crystal  space group  system  theory  result
Cs2NaMnH6 (cesium sodium manganese hydride)  P-3m1, No. 164  -  MACE-MPA-0 (machine-learned potential)  bulk modulus 22 GPa
intermetallic Ti2NiAl3  -  thin (10-10)-oriented layer, about 9 Å thick (on the ordered crystal's own axes)  hybrid DFT (HSE06)  density of states within about 0.2 eV of the Fermi level 0.341 states/eV per atom; spin polarisation near the Fermi level -28.89 %; largest spin moment on one atom 1.181 μB